First-principles data

formula  system  method  remark  ¹⁷O quadrupole coupling constant (C_Q) [MHz]  η$_{Q}$
amorphous InGaZnO$_{4}$ quenched at 270 K/ps  O atom (bonded to 3 Ga; to 1 In and 3 Ga without the defect; 2.44 Å from the defect) at an O vacancy (charge +2; the missing O was bonded to 1 In and 2 Ga; nearest metals Ga at 2.1 Å, In at 2.2 Å, Ga at 2.4 Å, Zn at 3.0 Å and Ga at 3.0 Å)  r2SCAN  such values missed their lab check; a learned potential made the glass; includes a lasting rearrangement of the glass  3.68  0.59